According to MS2, Hg3PbTe4 (Pm-3m) (remark: doubtful: the cell and its end members may not have kept one structure) has an E_mix (ref. PbTe and HgTe, both Fm-3m) of 46.69 meV/atom.